Simulation summary

## Al3As2Bi (space group Imm2), lattice fixed to that of Al3As2Sb
DFT-r2SCAN results
remark: without LO-TO splitting
ω_max(Γ): 364 cm-1